Within PBE0@PBE, Cd6 S1 Te5 in P31m is found to have a calculated E_gap of 2.1 eV.